Calculated properties

## solid C3H9Cl3N2Si (SMILES CN(C)N(C)[Si](Cl)(Cl)Cl), molecular crystal, sp. gr. P21/c, Z(primitive) = 4
rev-vdW-DF2 results
remark: this method missed its lab check on differences between like compounds; melting and decomposition are ignored; this functional's sublimation energies depend on the pseudopotentials
log10 of the vapor pressure in Pa at -25 °C: -1.0
log10 of the vapor pressure in Pa at 25 °C: 1.7
log10 of the vapor pressure in Pa at 75 °C: 3.6
sublimation point at 1 Torr: 307 K

## solid CH3GeNO (SMILES O=C=[N][GeH3]), molecular solid crystallizing in Pnma with 4 formula units in the primitive cell
PBE0-D4//rev-vdW-DF2 results
remark: the same calculation in rev-vdW-DF2 missed its lab check on differences between like compounds; melting and decomposition are ignored
log10 of the vapor pressure in Pa at -125 °C: -3.9
log10 of the vapor pressure in Pa at -75 °C: 0.8
log10 of the vapor pressure in Pa at -25 °C: 3.6
log10 of the vapor pressure in Pa at 25 °C: 5.4
sublimation point at 1 Torr: 219 K

## solid Ti2(C6H18N4Si)2(NMe2)4 (C6H18N4Si has SMILES CN(C)[Si]([N-2])(N(C)C)N(C)C), molecular crystal, sp. gr. P-1, Z(primitive) = 1
PBE0-D4//rev-vdW-DF2 results
remark: the same calculation in rev-vdW-DF2 missed its lab check on differences between like compounds; melting and decomposition are ignored; this method overstates metal-organics' vapor pressures, on average over tenfold
log10 of the vapor pressure in Pa at 25 °C: -1.8
log10 of the vapor pressure in Pa at 150 °C: 4.6
log10 of the vapor pressure in Pa at 200 °C: 6.2
log10 of the vapor pressure in Pa at 250 °C: 7.5
sublimation point at 1 Torr: 365 K

## ZnCl2 as a crystalline solid, layered crystal, P42/nmc, 2 formula units in the primitive cell
rev-vdW-DF2 results
remark: this method missed its lab check on differences between like compounds; melting and decomposition are ignored; this functional's sublimation energies depend on the pseudopotentials
log10 of the vapor pressure in Pa at 25 °C: -8.9
log10 of the vapor pressure in Pa at 275 °C: 1.3
log10 of the vapor pressure in Pa at 325 °C: 2.3
log10 of the vapor pressure in Pa at 375 °C: 3.1
sublimation point at 1 Torr: 591 K

## solid SbBr3, molecular crystal, space group Pnma
PBE0-D4//rev-vdW-DF2 results
remark: the same calculation in rev-vdW-DF2 missed its lab check on differences between like compounds; melting and decomposition are ignored; the crystal's bond lengths may be wrong, to judge by measurements
log10 of the vapor pressure in Pa at 25 °C: 0.0
log10 of the vapor pressure in Pa at 75 °C: 2.0
log10 of the vapor pressure in Pa at 125 °C: 3.5
sublimation point at 1 Torr: 351 K

## WOCl4 as a crystalline solid, chain structure, space group I4, 1 formula unit per primitive cell
rev-vdW-DF2 results
remark: this method missed its lab check on differences between like compounds; melting and decomposition are ignored; this functional's sublimation energies depend on the pseudopotentials
log10 of the vapor pressure in Pa at 25 °C: -2.5
log10 of the vapor pressure in Pa at 75 °C: 0.0
log10 of the vapor pressure in Pa at 125 °C: 2.0
log10 of the vapor pressure in Pa at 175 °C: 3.4
sublimation point at 1 Torr: 403 K

## solid Ga(C9H11F6N2O)(Me)2 (C9H11F6N2O has SMILES CN(C)CCN=C(C=C([O-])C(F)(F)F)C(F)(F)F), molecular crystal, space group P21/c, 4 formula units per primitive cell, hypothetical packing copied from the In analogue, an ordered model of a disordered crystal
rev-vdW-DF2 results
remark: this method missed its lab check on differences between like compounds; melting and decomposition are ignored; this method overstates metal-organics' vapor pressures, on average over tenfold; this functional's sublimation energies depend on the pseudopotentials
log10 of the vapor pressure in Pa at 25 °C: -0.5
log10 of the vapor pressure in Pa at 75 °C: 2.0
log10 of the vapor pressure in Pa at 125 °C: 3.9
sublimation point at 1 Torr: 351 K

## solid Al2(C7H10F6NO2)2(Me)4 (C7H10F6NO2 has SMILES COCCNCC([O-])(C(F)(F)F)C(F)(F)F), hypothetical molecular crystal built by substitution into the In analogue's structure, P21/c, 2 f.u. per primitive cell
rev-vdW-DF2 results
remark: this method missed its lab check on differences between like compounds; melting and decomposition are ignored; this method overstates metal-organics' vapor pressures, on average over tenfold; this functional's sublimation energies depend on the pseudopotentials
log10 of the vapor pressure in Pa at 0 °C: -1.3
log10 of the vapor pressure in Pa at 25 °C: 0.4
log10 of the vapor pressure in Pa at 50 °C: 1.7
log10 of the vapor pressure in Pa at 100 °C: 3.9
sublimation point at 1 Torr: 331 K

## SiH4 as a crystalline solid, molecular crystal, space group P212121, 4 formula units per primitive cell, hypothetical packing copied from the Ge analogue
PBE0-D4//rev-vdW-DF2 results
remark: the same calculation in rev-vdW-DF2 missed its lab check on differences between like compounds; melting and decomposition are ignored; the crystal has an imaginary mode
log10 of the vapor pressure in Pa at -175 °C: 1.5
log10 of the vapor pressure in Pa at -125 °C: 4.8
log10 of the vapor pressure in Pa at 25 °C: 8.0
sublimation point at 1 Torr: 105 K

## solid Ga2(NMe2)4(Me)2, molecular crystal, space group P21/c, 4 formula units per primitive cell, an ordered model of a disordered crystal
r²SCAN+rVV10//rev-vdW-DF2 results
remark: the same calculation in rev-vdW-DF2 missed its lab check on differences between like compounds; melting and decomposition are ignored
log10 of the vapor pressure in Pa at 25 °C: -2.0
log10 of the vapor pressure in Pa at 75 °C: 0.8
log10 of the vapor pressure in Pa at 125 °C: 2.9
sublimation point at 1 Torr: 379 K

## solid Cu2(C10H17N2)2 (C10H17N2 has SMILES CC1(C)CC2CC(C)(C)[N-]C2=N1), molecular solid, Pbca (No. 61), 4 formula units per unit cell
PBE0-D4//rev-vdW-DF2 results
remark: the same calculation in rev-vdW-DF2 missed its lab check on differences between like compounds; melting and decomposition are ignored; this method overstates metal-organics' vapor pressures, on average over tenfold
log10 of the vapor pressure in Pa at 25 °C: -6.6
log10 of the vapor pressure in Pa at 200 °C: 2.1
log10 of the vapor pressure in Pa at 250 °C: 3.5
log10 of the vapor pressure in Pa at 300 °C: 4.7
sublimation point at 1 Torr: 473 K

## solid C6H18Ge2S (SMILES [CH3][Ge]([CH3])([CH3])[S][Ge]([CH3])([CH3])[CH3]), hypothetical molecular crystal built by substitution into the Si analogue's structure, C2/c, 2 f.u. per primitive cell
r²SCAN-D4//rev-vdW-DF2 results
remark: the same calculation in rev-vdW-DF2 missed its lab check on differences between like compounds; melting and decomposition are ignored
log10 of the vapor pressure in Pa at -25 °C: 1.6
log10 of the vapor pressure in Pa at 25 °C: 4.0
log10 of the vapor pressure in Pa at 75 °C: 5.7
sublimation point at 1 Torr: 258 K

## solid In(py)Br3, molecular solid, Pbca (No. 61), 8 formula units per unit cell
r²SCAN+rVV10//rev-vdW-DF2 results
remark: the same calculation in rev-vdW-DF2 missed its lab check on differences between like compounds; melting and decomposition are ignored; the crystal's structure is less sure, from a coarse mesh; a very soft mode may overstate the entropy and pressure
log10 of the vapor pressure in Pa at 25 °C: -4.6
log10 of the vapor pressure in Pa at 100 °C: -0.5
log10 of the vapor pressure in Pa at 150 °C: 1.4
log10 of the vapor pressure in Pa at 200 °C: 2.8
sublimation point at 1 Torr: 448 K

## solid Al2(dmae)2(Me)4, molecular crystal, space group Pccn, 4 formula units per primitive cell, hypothetical packing copied from the In analogue
r²SCAN-D4//rev-vdW-DF2 results
remark: the same calculation in rev-vdW-DF2 missed its lab check on differences between like compounds; melting and decomposition are ignored; this method overstates metal-organics' vapor pressures, on average over tenfold
log10 of the vapor pressure in Pa at 25 °C: -1.4
log10 of the vapor pressure in Pa at 75 °C: 1.3
log10 of the vapor pressure in Pa at 125 °C: 3.3
log10 of the vapor pressure in Pa at 175 °C: 4.8
sublimation point at 1 Torr: 367 K

## HfI4 as a crystalline solid, chain-type crystal, SG C2/c, 4 f.u./primitive cell
r²SCAN-D4//rev-vdW-DF2 results
remark: the same calculation in rev-vdW-DF2 missed its lab check on differences between like compounds; melting and decomposition are ignored; the crystal's vibrations may need more k-points
log10 of the vapor pressure in Pa at 25 °C: 0.5
log10 of the vapor pressure in Pa at 150 °C: 4.8
log10 of the vapor pressure in Pa at 200 °C: 5.8
log10 of the vapor pressure in Pa at 250 °C: 6.7
sublimation point at 1 Torr: 335 K

## BF3 as a crystalline solid, molecular crystal, sp. gr. P-1, Z(primitive) = 8
rev-vdW-DF2 results
remark: this method missed its lab check on differences between like compounds; melting and decomposition are ignored; this functional's sublimation energies depend on the pseudopotentials
log10 of the vapor pressure in Pa at -200 °C: -5.0
log10 of the vapor pressure in Pa at -150 °C: 2.3
log10 of the vapor pressure in Pa at -100 °C: 5.3
log10 of the vapor pressure in Pa at 25 °C: 8.3
sublimation point at 1 Torr: 121 K

## solid Al(C4H14BN2)2H (C4H14BN2 has SMILES CN(C)[BH2-]N(C)C), molecular crystal, space group Pnn2, 2 formula units per primitive cell, an ordered model of a disordered crystal
rev-vdW-DF2 results
remark: this method missed its lab check on differences between like compounds; melting and decomposition are ignored; this method overstates metal-organics' vapor pressures, on average over tenfold; this functional's sublimation energies depend on the pseudopotentials
log10 of the vapor pressure in Pa at 25 °C: -3.5
log10 of the vapor pressure in Pa at 100 °C: 0.2
log10 of the vapor pressure in Pa at 150 °C: 2.0
log10 of the vapor pressure in Pa at 200 °C: 3.3
sublimation point at 1 Torr: 429 K

## solid Pd(C9H12F6NO2)2 (C9H12F6NO2 has SMILES COCCN=C(C)CC([O-])(C(F)(F)F)C(F)(F)F), molecular crystal, sp. gr. P-1, Z(primitive) = 1
r²SCAN+rVV10//rev-vdW-DF2 results
remark: the same calculation in rev-vdW-DF2 missed its lab check on differences between like compounds; melting and decomposition are ignored
log10 of the vapor pressure in Pa at 25 °C: -12.2
log10 of the vapor pressure in Pa at 175 °C: -1.8
log10 of the vapor pressure in Pa at 225 °C: 0.3
log10 of the vapor pressure in Pa at 275 °C: 1.9
sublimation point at 1 Torr: 555 K

## solid Ni(S2CNEt2)2, molecular crystal, sp. gr. P21/c, Z(primitive) = 2
PBE0-D4//rev-vdW-DF2 results
remark: the same calculation in rev-vdW-DF2 missed its lab check on differences between like compounds; melting and decomposition are ignored; this method overstates metal-organics' vapor pressures, on average over tenfold
log10 of the vapor pressure in Pa at 25 °C: -8.6
log10 of the vapor pressure in Pa at 225 °C: 2.0
log10 of the vapor pressure in Pa at 275 °C: 3.4
log10 of the vapor pressure in Pa at 325 °C: 4.6
sublimation point at 1 Torr: 502 K

## solid Ga(C3H9As)Br3 (C3H9As has SMILES C[As](C)C), molecular crystal, sp. gr. P21/m, Z(primitive) = 2
r²SCAN-D4//rev-vdW-DF2 results
remark: the same calculation in rev-vdW-DF2 missed its lab check on differences between like compounds; melting and decomposition are ignored; this method overstates metal-organics' vapor pressures, on average over tenfold
log10 of the vapor pressure in Pa at 25 °C: -2.1
log10 of the vapor pressure in Pa at 100 °C: 1.5
log10 of the vapor pressure in Pa at 150 °C: 3.2
log10 of the vapor pressure in Pa at 200 °C: 4.5
sublimation point at 1 Torr: 391 K

## solid Cu(tfac)2, molecular crystal, sp. gr. P-1, Z(primitive) = 1
PBE0-D4//rev-vdW-DF2 results
remark: the same calculation in rev-vdW-DF2 missed its lab check on differences between like compounds; melting and decomposition are ignored; this method overstates metal-organics' vapor pressures, on average over tenfold; a very soft mode may overstate the entropy and pressure
log10 of the vapor pressure in Pa at 25 °C: -1.5
log10 of the vapor pressure in Pa at 75 °C: 1.4
log10 of the vapor pressure in Pa at 125 °C: 3.5
log10 of the vapor pressure in Pa at 175 °C: 5.1
sublimation point at 1 Torr: 364 K

## solid Zn(C11H22N2OPS)2 (C11H22N2OPS has SMILES CC(C)P([S-])(=NC(=O)N1CCCC1)C(C)C), molecular crystal, sp. gr. P-1, Z(primitive) = 2
r²SCAN+rVV10//rev-vdW-DF2 results
remark: the same calculation in rev-vdW-DF2 missed its lab check on differences between like compounds; melting and decomposition are ignored; a very soft mode may overstate the entropy and pressure
log10 of the vapor pressure in Pa at 25 °C: -13.7
log10 of the vapor pressure in Pa at 200 °C: -0.5
log10 of the vapor pressure in Pa at 250 °C: 1.6
log10 of the vapor pressure in Pa at 300 °C: 3.3
sublimation point at 1 Torr: 538 K

## solid In(C9H11F6N2O)(Me)2 (C9H11F6N2O has SMILES CN(C)CCN=C(C=C([O-])C(F)(F)F)C(F)(F)F), ordered model of a disordered molecular solid, P21/c symmetry, primitive-cell Z = 4
r²SCAN+rVV10//rev-vdW-DF2 results
remark: the same calculation in rev-vdW-DF2 missed its lab check on differences between like compounds; melting and decomposition are ignored
log10 of the vapor pressure in Pa at 25 °C: -3.3
log10 of the vapor pressure in Pa at 50 °C: -1.7
log10 of the vapor pressure in Pa at 100 °C: 0.8
log10 of the vapor pressure in Pa at 150 °C: 2.7
sublimation point at 1 Torr: 407 K

## solid Ga2(OtBu)6, molecular crystal, space group P-1, 1 formula unit per primitive cell, hypothetical packing copied from the In analogue, an ordered model of a disordered crystal
r²SCAN-D4//rev-vdW-DF2 results
remark: the same calculation in rev-vdW-DF2 missed its lab check on differences between like compounds; melting and decomposition are ignored; this method overstates metal-organics' vapor pressures, on average over tenfold
log10 of the vapor pressure in Pa at 25 °C: -2.7
log10 of the vapor pressure in Pa at 125 °C: 2.5
log10 of the vapor pressure in Pa at 175 °C: 4.3
log10 of the vapor pressure in Pa at 225 °C: 5.6
sublimation point at 1 Torr: 388 K